DFT results

Task: estimate the PBEsol result for Cu2CdSnTe4 (Fmm2).
Answer: unit-cell parameter a 8.769 angstrom, unit cell dimension b 8.778 angstrom, lattice parameter c 12.27 angstrom, density 6.107 g cm⁻³, mean nearest-neighbour (NN) spacing 2.619 angstrom and average distance between Te and its 4 nearest neighbours 2.683 angstrom
In experiments on Cu2CdSnTe4 (stannite, I-42m), the density is 6.127 g/cm³ (300 K, X-ray).

Task: estimate the PBEsol result for a neutral nitrogen vacancy (V_N) in willemite-II silicon nitride (28 atoms per supercell).
Answer: net spin magnetization integrated over the cell 1 Bohr magnetons and maximum local spin moment 0.044 Bohr magnetons

Q: What does PBE+D3(BJ) give for an indium atom occupying a cadmium lattice site (In_Cd) (next to 6 Se) in Cd3SSe2 (P-3m1) (sublattice concentration 1/12)?
A: The substitution energy E_sub is -0.34 eV.

Q: What does PBE give for a neutral chlorine vacancy (V_Cl) (next to 6 K) in K3CsCl4 (Pm-3m) (32 atoms per supercell)?
A: The net spin magnetization integrated over the cell is 1 Bohr magnetons and the maximum local spin moment is 0.006 Bohr magnetons.

Task: estimate the r2SCAN+D3(BJ) result for a sheet of ZrTaS2Se2 (Pm) (1 layer).
Answer: mean nearest-neighbour (NN) spacing 2.531 angstrom, geometric thickness (center to center of the outermost atoms) 3.119 angstrom, unit-cell parameter a 3.561 angstrom and unit cell dimension b 6.202 angstrom

Task: estimate the PBE result for a nitrogen atom occupying a carbon lattice site (N_C) (site 4 of 5) in 15R-silicon carbide (sublattice concentration 1/20) (remark: doubtful: it includes the strain energy of another functional's geometry).
Answer: substitution energy E_sub -0.06 eV

Task: estimate the optB86b-vdW result for the (11-20) surface of WAlN2 (P3m1) (9.0 Å film).
Answer: average DOS within approximately ±0.2 eV of the Fermi level 0.272 states/eV per atom

Task: estimate the MACE-MPA-0 (machine-learned potential) result for a neutral aluminum vacancy (V_Al) in AlFe2Mn (Immm) (+0.75% biaxial strain in the (100) plane (cubic {110}), 32-atom supercell, referenced to the pure elements).
Answer: energy of formation 3.00 eV